Simulation summary

We ran r2SCAN on HSE06 geometries on selenium substituting for nitrogen in wurtzite AlN (charge 0, spin 1/2, about Cs symmetry, nucleus: Al with 3 N at 1.88 to 1.89 Å, 1 Se at 2.36 Å and 2 Al at 2.62 to 2.64 Å, with the most spin) (remark: the isotropic part lacks core polarization) and found that its isotropic ²⁷Al hyperfine coupling a is 262 MHz and its axial ²⁷Al hyperfine coupling b (A∥ = a + 2b) is 29.7 MHz.
We ran DD-PBE0 on HSE06 geometries on the gallium-zirconium pair (Ga_{Al}–Zr_{Al}) in α-Al2O3 (charge 0, spin 1/2, about C1 symmetry, nucleus: Al with 6 O at 1.80 to 2.00 Å, 3.25 Å from the atom with the most spin) (remark: this charge is never the stable one; the isotropic part lacks core polarization) and found that its isotropic ²⁷Al hyperfine coupling a is 14.3 MHz and its axial ²⁷Al hyperfine coupling b (A∥ = a + 2b) is 0.80 MHz.